Simulation summary

With DFT-PBEsol, we obtain for FeCo10Ni in Pmm2, orthorhombic a longest Co–neighbour distance in the first coordination sphere of 2.483 angstrom.
With DFT (r2SCAN), we obtain for Zr2CoGe2 in C2/m, monoclinic (at 10 GPa) a longest Co–neighbour distance in the first coordination sphere of 2.400 angstrom and a ΔV/V_0 of -5.578 %.
Calculations on Nb2WCo4Ag in Pmmm (+1.5% uniaxial strain along [100]) with DFT (r2SCAN) yield a longest Co–neighbour distance in the first coordination sphere of 2.742 angstrom and an average lateral strain of -0.569 %.
Calculations on Y2Co2CIn2 in C2/m (at 2.5 GPa) with DFT (r2SCAN) yield a longest Co–neighbour distance in the first coordination sphere of 1.753 angstrom and a ΔV/V_0 of -2.585 %.
With DFT (r2SCAN), we obtain for CoIrGe2 in P21, monoclinic (-0.8% uniaxial strain along [001]) a longest Co–neighbour distance in the first coordination sphere of 2.958 angstrom and an average lateral strain of 0.373 %.
Calculations on Sc2TaCo in Imm2, orthorhombic with DFT (r2SCAN) yield a longest Co–neighbour distance in the first coordination sphere of 2.867 angstrom.
Calculations on MnCo4Pt in P2/m, monoclinic (+3% uniaxial strain along [100]) with DFT-PBEsol yield a longest Co–neighbour distance in the first coordination sphere of 2.616 angstrom and an average lateral strain of -0.762 %.
Calculations on CsCoS2 in Immm, orthorhombic (-1.5% biaxial strain in the (100) plane) with DFT (r2SCAN) yield a longest Co–neighbour distance in the first coordination sphere of 2.219 angstrom and a (100) out-of-plane strain of 0.777 %.
With DFT-PBEsol, we obtain for FeCo2B in Pnma, orthorhombic (+0.5% biaxial strain in the (100) plane) a longest Co–neighbour distance in the first coordination sphere of 2.032 angstrom and a (100) out-of-plane strain of -0.704 %.
Calculations on CoPd in Pmma, orthorhombic (+3% biaxial strain in the (001) plane) with DFT-PBEsol yield a longest Co–neighbour distance in the first coordination sphere of 2.716 angstrom and a (001) out-of-plane strain of -2.552 %.
Calculations on IrCo5Ni in Cmmm (+3% biaxial strain in the (100) plane) with DFT-PBEsol yield a longest Co–neighbour distance in the first coordination sphere of 2.616 angstrom and a (100) out-of-plane strain of -3.441 %.
Calculations on Ni4Co2AuIn3 in Pm, monoclinic (+0.75% biaxial strain in the (001) plane) with DFT-PBEsol yield a longest Co–neighbour distance in the first coordination sphere of 3.033 angstrom and a (001) out-of-plane strain of -1.062 %.